DFT results

Calculations on P substituting for Se in a sheet of In2SeS (1 in 9) with WC yield a total spin moment ms of the cell of 0.999 μ_B and a maximum spin magnetic moment on a single atom of 0.190 μ_B.
With DFT-HSE06, we obtain for Si substituting for Ga (site 1 of 2) in Al3GaN4 in P3m1 (25% Si) (remark: doubtful) a total spin moment ms of the cell of 0.494 μ_B and a maximum spin magnetic moment on a single atom of 0.122 μ_B.
With DFT (LDA), we obtain for a neutral Mn-on-P antisite defect in MnNiP₂S₆ in C2 (30-atom cell) a total spin moment ms of the cell of 11 μ_B and a maximum spin magnetic moment on a single atom of 4.271 μ_B.
With PW91, we obtain for As substituting for Ge in GeSi₃ in P3m1 (under -1.5% of biaxial strain in the (0001) plane, 1 in 9) (remark: doubtful) a total spin moment ms of the cell of 0.381 μ_B and a maximum spin magnetic moment on a single atom of 0.008 μ_B.
Calculations on I substituting for S (site 1 of 2) in Cd₃SSeTe in P3m1 (25% I) with DFT (LDA) (remark: doubtful) yield a total spin moment ms of the cell of 0.000 μ_B and a maximum spin magnetic moment on a single atom of 0.000 μ_B.
With revPBE, we obtain for Mn substituting for Li in CsLi₂Cl₃ in Cmcm (1 in 8) a total spin moment ms of the cell of 4 μ_B and a maximum spin magnetic moment on a single atom of 3.917 μ_B.
Calculations on In substituting for Si in Ge₂SiN₄ in I4̄2d (1 in 4) with revPBE yield a total spin moment ms of the cell of 1 μ_B and a maximum spin magnetic moment on a single atom of 0.043 μ_B.
Calculations on F substituting for O in TiO₂ (titania) in P3₁21 (1 in 18) with DFT (LDA) yield a total spin moment ms of the cell of 0.924 μ_B and a maximum spin magnetic moment on a single atom of 0.222 μ_B.
Calculations on P substituting for Se (site 7 of 7) in W₄Se₇Te in P3m1 (1 in 21) with r²SCAN+rVV10 (remark: doubtful) yield a total spin moment ms of the cell of 0.267 μ_B and a maximum spin magnetic moment on a single atom of 0.046 μ_B.
Calculations on neutral interstitial H in Rb₂MnS₂ in Ibam (30-atom cell) with DFT-r2SCAN (remark: not the ground state) yield a total spin moment ms of the cell of 29 μ_B and a maximum spin magnetic moment on a single atom of 4.219 μ_B.
Calculations on a neutral Zr vacancy defect in HfZrO₄ (HZO) in Pc (24-atom cell) with DFT-PBEsol (remark: doubtful: the moment doesn't fit the electron count, so bands are partly filled on this k-mesh) yield a total spin moment ms of the cell of 1.146 μ_B and a maximum spin magnetic moment on a single atom of 0.520 μ_B.
With WC, we obtain for S substituting for N in H4NF in P63mc (1 in 6) (remark: doubtful) a total spin moment ms of the cell of 0.333 μ_B and a maximum spin magnetic moment on a single atom of 0.013 μ_B.
Calculations on a neutral Mg vacancy defect in MgZnO₂ in R3m (28-atom cell) with DFT-PBEsol yield a total spin moment ms of the cell of 2 μ_B and a maximum spin magnetic moment on a single atom of 0.301 μ_B.
With HSEsol, we obtain for a neutral Cd vacancy defect in CdHgSTe in P3m1 (under +0.8% of biaxial strain in the (0001) plane (on the ordered crystal's own axes), 36-atom cell) a total spin moment ms of the cell of 0.000 μ_B and a maximum spin magnetic moment on a single atom of 0.025 μ_B.
Calculations on Sb substituting for Se (site 1 of 2) in WSeS in C2/m (1 in 8) with DFT-HSE06 (remark: doubtful) yield a total spin moment ms of the cell of 0.000 μ_B and a maximum spin magnetic moment on a single atom of 0.000 μ_B.
Calculations on a neutral Cd vacancy defect in CdZnO₂ in P3m1 (36-atom cell) with DFT-PBE yield a total spin moment ms of the cell of 1.908 μ_B and a maximum spin magnetic moment on a single atom of 0.263 μ_B.
Calculations on Ag substituting for Cd in defect chalcopyrite cadmium aluminum selenide (1 in 5) with DFT-r2SCAN yield a total spin moment ms of the cell of 0.960 μ_B and a maximum spin magnetic moment on a single atom of 0.159 μ_B.
Calculations on the neutral vacancy in C (carbon) in Fmmm (24-atom cell) with rev-vdW-DF2 (remark: doubtful: the moment doesn't fit the electron count, so bands are partly filled on this k-mesh) yield a total spin moment ms of the cell of 0.656 μ_B and a maximum spin magnetic moment on a single atom of 0.194 μ_B.
With DFT (LDA), we obtain for a neutral Na-on-W antisite in Na2WO4 in Fd-3m (56-atom cell) a total spin moment ms of the cell of 5.002 μ_B and a maximum spin magnetic moment on a single atom of 0.904 μ_B.
Calculations on a neutral Ge vacancy defect (6-fold site) in cubic spinel germanium(IV) nitride (28-atom cell) with DFT-PBEsol (remark: doubtful) yield a total spin moment ms of the cell of 0.174 μ_B and a maximum spin magnetic moment on a single atom of 0.044 μ_B.
Calculations on Zn substituting for B in calcite-type scandium borate in R3̄c (1 in 8) with vdW-DF-C09 yield a total spin moment ms of the cell of 0.999 μ_B and a maximum spin magnetic moment on a single atom of 0.165 μ_B.
Calculations on a neutral Mg-on-Ge antisite defect in Mg₂GeSiO₆ in R3 (40-atom cell) with mBJ yield a total spin moment ms of the cell of 2 μ_B and a maximum spin magnetic moment on a single atom of 0.258 μ_B.
Calculations on Hg substituting for Ga in InGaAl₂N₄ in Pm (1 in 4) with DFT-PBE yield a total spin moment ms of the cell of 0.926 μ_B and a maximum spin magnetic moment on a single atom of 0.158 μ_B.
Calculations on Ga substituting for Cd in a sheet of CdBr₂ (cadmium(II) bromide) (1 in 12) with DFT-r2SCAN yield a total spin moment ms of the cell of 1 μ_B and a maximum spin magnetic moment on a single atom of 0.359 μ_B.